DFT results

| compound | case | method | remark | ¹¹⁵In nuclear quadrupole coupling constant (C_Q) [MHz] |
|---|---|---|---|---|
| low-density amorphous InGaZnO₄ (4.75 g/cm³) | In atom (bonded to 5 O; 2.80 Å from the defect) at interstitial H (charge +1; as a hydroxyl; nearest metals Ga at 2.6 Å, In at 2.8 Å, Ga at 2.9 Å, Zn at 3.0 Å and Zn at 3.4 Å) | HSE06 on r2SCAN geometries | such values missed their lab check, which had only other elements; a learned potential made the glass | 203 |